{"compound": "ZrSi2/Cd2SeTe(001) interface", "method": "r²SCAN", "interface energy E_int [J m⁻²]": -0.128}
{"compound": "Ag/AlAs(110) interface", "method": "r²SCAN", "interface energy E_int [J m⁻²]": 1.00}